Computed values

crystal & system & functional & remark & result \\
\hline
(101) surface of α-cristobalite SiO$_{2}$ with 4.9 Q³ silanols/nm² & band of the O-H stretch of hydrogen-bonded OH bonded to Si (the 2nd highest in wavenumber of 3 such; one mode per cell) at the reacting site after the step O-SiMe3* + Sn(NMe2)4 → O-Sn(NMe2)3* + SiMe3(NMe2) (earlier: SiMe3(NMe2) binds at O-H and loses NMe2 as HNMe2), simulation cell of 1.6 nm² & PBEsol & not checked against measurements; the product may have lower forms & IR intensity per cell with the field normal to the surface 560 km/mol \\
otherwise bare β2(2×4)-reconstructed InAs(001) surface & reaction Cl* → Cl(g) (desorption of a radical) at a surface As atom, a neighbouring As bears nothing, the dimer is a top one, 2.96 nm² cell & RPBE//r2SCAN+rVV10 & not checked against measurements & desorption energy (E$_{des}$) 1.80 eV \\
sapphire (aluminium oxide) & (Y$_\text{Al}$ + Y$_\text{Al}$) complex, most stable configuration of each charge state & r²SCAN & not checked against measurements & charge-state transition level (0/−) referenced to the VBM 7.03 eV; pressure coefficient of the (0/-1) charge transition level with respect to the valence band edge 21 meV/GPa; pressure coefficient of E$_{C}$ − ε(0/-1) 28 meV/GPa \\
(0001) surface of β-Si$_{3}$N$_{4}$ with OH and NH coverages of 6.0 and 6.0 nm⁻² & C atom (bonded to 3 H and Al; one of 2 alike) of intact adsorbed AlMe2(OiPr), adsorbate coverage of 0.67 per nm² & r2SCAN on r2SCAN+rVV10 geometries & the surface is metastable, as it has a lower form & ground-state QTAIM charge of C -0.71 e; Bader charge on C in the core-hole state, including the charge of the hole -1.38 e; change in adsorbate Bader electron population from the ground state to the core-hole state (overestimates electron transfer) 0.07; max–min spread in initial-state C 1s chemical shifts among like atoms 0.09 eV \\
interstitial H near the interface of amorphous SiO2 on monolayer MoS2 & 0.4 Å into the monolayer MoS2 from interface 1, bonded to 1 O at charge +1, bonded to 1 S at charge -1, Fermi level at the VBM of monolayer MoS2, against H2 molecules & r2SCAN+rVV10 & one site in one model; not checked against measurements & formation energy for a defect charge of 0 1.57 eV; formation energy for a defect charge of -1 3.17 eV \\
single Co adatom at a triangular-microfacet step edge (B step) on the (0001) face of Ru & - & transition-state theory on RPBE with PBEsol's prefactor & the same calculation in r2SCAN+rVV10 missed its lab check on barriers & Γ$_{hop}$ per path for step descent at 25 °C 2500 s⁻¹; Γ$_{hop}$ per path for step descent at 100 °C 160000 s⁻¹; Γ$_{hop}$ per path for step descent at 250 °C 1.9e+07 s⁻¹; Γ$_{hop}$ per path for step descent at 400 °C 2.6e+08 s⁻¹ \\
Si (elemental silicon) & (Te$_\text{Si}$ + Al$_\text{Si}$) complex, μ$_{tot}$(q = +1) = 0 μB, μ$_{tot}$(q = 0) = 1 μB & r²SCAN & depends on the cell's size; such energies were too low in their lab check & vertical photoionisation energy for electron release from charge state 0 0.08 eV; vertical optical emission energy, defect to valence band, charge 0 before capture 0.70 eV; vertical valence-band-to-defect transition energy, initial charge +1 0.74 eV \\
amorphous Ga-Zn mixed oxide with a molar Ga-to-Zn ratio of 1:5 & O atom (bonded to 4 Zn at 1.94 to 2.12 Å), quenched structure 6, no defects & r²SCAN & such values missed their lab check; a learned potential made the glass; the sign means little, as η is near 1 & ¹⁷O C_Q 1.45 MHz; asymmetry parameter η of the electric field gradient tensor 0.91 \\
Al(CH$_{3}$)$_{2}$ on Al/Ni-terminated NiAl(110) with 1.2 iPr-dad nm⁻² preadsorbed & 1.64 nm² cell, iPr-dad: 1,4-diisopropyl-1,4-diazabutadiene & rev-vdW-DF2 & this method missed its lab check on clean surfaces & formation energy referenced to solid Al and gas-phase CH$_{4}$ and H$_{2}$ 0.10 eV \\
γ-InSe:Zn (R3m) with 6.25% of In replaced by Zn (1.1 × 10^21 cm^-3) & bulk, neutral dopants in a periodic supercell, site with 3 Se and 1 In neighbors below the layer midplane (along z), pristine r2SCAN+rVV10 lattice constants, 3m site symmetry, SOC neglected & LAK on r2SCAN+rVV10 geometries & not checked against measurements; another form is close in energy, and other methods may prefer it & Fermi level position below the valence band maximum of the undoped host at the same hole concentration with a jellium background 0.461 eV \\
dimethylamine on a pristine ZrN(100) surface & intact molecule, surface coverage 0.73 nm^-2 & vdW-DF2 & the same calculation in r2SCAN+rVV10 missed its lab check & adsorption energy, negative when adsorption is favourable -1.05 eV \\
Si$_{3}$N$_{4}$/GaN (polar faces) & Ga atom (bonded to 3 N at 1.92 to 1.93 Å; 2.0 Å from the defect's centre; 5.9 Å into the GaN from the interface at the Ga face (0001) of GaN) at an N vacancy (charge +1; 6.0 Å into the GaN from the interface at the N face (000-1) of GaN) in a stack & r2SCAN ΔSCF on HSE06 geometries & atoms' shifts narrowly missed their lab check; one small model of the interface & Ga 2p chemical shift relative to the same atom in the absence of the defect 0.59 eV \\